Simulation summary

crystal & system & method & remark & thermochemical threshold energy at 0 K [eV] \\
\hline
gas-phase dissociative electron attachment e⁻ + MnCp(CO)(CNMe) → Mn(CO)(CNMe)⁻ + Cp & CNMe: methyl isocyanide & ωB97M-V//ωB97X-D3(BJ) & not checked against measurements; a ground state's spin is unsure; spin-contaminated & 2.89 \\